DFT results

Zr2FePdSb2 [I-42d] | HSE06 | calculated band gap E$_{g}$: 1.14 eV
La$_{2}$Ag$_{3}$Au$_{2}$ [C2/m, no. 12] | r²SCAN | R(450 nm): 48 % | R(550 nm): 50 % | R(633 nm): 55 % | R(650 nm): 56 %
MnF$_{5}$ [Pbcm, no. 57] | r2SCAN+U+rVV10 | volume per atom: 12.5 A^3/atom
Nb5Ge3 [P63/mcm] | r²SCAN | Nb 4d orbital occupancy per atom: 4.3 | occupied Nb 4d band centre relative to E$_{F}$: -2.35 eV | Ge 4s orbital occupancy per atom: 1.2 | occupied Ge 4s band centre relative to E$_{F}$: -9.60 eV | Ge 4p orbital occupancy per atom: 2.8 | occupied Ge 4p band centre relative to E$_{F}$: -3.63 eV